An O atom (bonded to 2 In and 2 Zn; 2.97 Å from the defect) at an O vacancy (charge +2; the missing O was bonded to 1 In and 3 Zn; nearest metals In at 2.0 Å, Zn at 2.0 Å, Zn at 2.3 Å, Zn at 3.1 Å and Zn at 3.2 Å) in underdense amorphous InGaZnO₄ of density 4.75 g/cm³ was studied in LAK on r²SCAN geometries (remark: such values missed their lab check; a learned potential made the glass; the sign means little, as η is near 1), where its ¹⁷O C_Q equals 2.48 MHz.